DFT results

## Hg6Nb (Fm-3m)
DFT (PBEsol) results
V/N: 22 Å^3/atom

## K2MnF4 (I4/mmm), -1% biaxial strain in the (001) plane
DFT (PBEsol) results
V/N: 16 Å^3/atom